1. SiO2/4H-SiC(11-20) interface with one nearby Si atom replaced by C, site with 1 C and 3 O neighbors in amorphous SiO2, 0.6 Å away from interface 2: HSE06 (remark: one site in one model; a metastable level; this method missed its lab check; includes rebonding) optical transition level for charge +1 → 0 above E_V of 4H-SiC 1.76 eV, reorganization energy in the final charge state, q = +1 → 0 1.52 eV, mass-weighted structural difference between the equilibrium geometries in charge states +1 and 0 6.0 amu^½ Å